DFT results

[DD-r2SCAN] ferroelectric orthorhombic HfO₂, N replacing O (N(O)), 3-fold Hf-coordinated O site, mean distance 2.10 Å, total magnetic moment 1 μB for q = +2 and 0 μB for q = +1, metastable configuration for q = +1 (remark: such values missed their lab check): emission FWHM at 0 K for electron capture in charge state +2 = 0.55 eV, emission linewidth at 0 K for hole capture by the +1 charge state = 0.55 eV
[HISS] rutile TiO₂ [P4₂/mnm], Pd replacing Ti (Pd(Ti)), net magnetization 0 μB (q = 0), 1 μB (q = -1) (remark: depends on the cell's size; such values missed their lab check): emission FWHM at 0 K for electron capture in charge state 0 = 0.64 eV
[DFT (r2SCAN)] wurtzite AlN [P63mc], Ir on Al's site, net spin 2 μB at charge 0 and 3 μB at charge -1 (remark: such values missed their lab check): emission FWHM at 0 K for electron capture in charge state 0 = 0.44 eV, emission linewidth at 0 K for hole capture by the -1 charge state = 0.43 eV
[hybrid DFT (HSE06)] diamond cubic Si [Fd-3m], Bi on Si's site next to interstitial Si, net spin 1 μB at charge +2 and 0 μB at charge +1, in a metastable form at charge +1 (remark: one charge is never the lowest (negative U); it has rearranged away from the named sites; the pair isn't bound at some charges; such values missed their lab check): emission FWHM at 0 K for electron capture in charge state +2 = 0.11 eV
[HISS] Si2N2O [Cmc21], Ti on Si's site, net spin 0 μB at charge 0 and 1 μB at charge -1 (remark: such values missed their lab check): emission FWHM at 0 K for electron capture in charge state 0 = 0.62 eV, emission linewidth at 0 K for hole capture by the -1 charge state = 0.62 eV
[HISS] C-type Y₂O₃, Sn replacing Y (Sn(Y)), Y site, CN = 6 (O), d_avg = 2.28 Å, M = 0 μB (q = +1), 1 μB (q = 0) (remark: one charge is never the lowest (negative U); the host also self-traps holes; such values missed their lab check): emission linewidth at 0 K for hole capture by the 0 charge state = 0.73 eV
[DD-r2SCAN] β-Si3N4 [P63/m], Hf on Si's site next to a vacancy of N, on the N site with 3 Si neighbours at a mean 1.73 Å, net spin 0 μB at charge +1 and 1 μB at charge 0 (remark: such values missed their lab check): emission FWHM at 0 K for electron capture in charge state +1 = 0.54 eV, emission linewidth at 0 K for hole capture by the 0 charge state = 0.52 eV
[HISS] HfZrO4 [Pc], Fe on Hf's site, net spin 5 μB at charge -1 and 4 μB at charge -2 (remark: the host also self-traps holes; such values missed their lab check): emission linewidth at 0 K for hole capture by the -2 charge state = 0.57 eV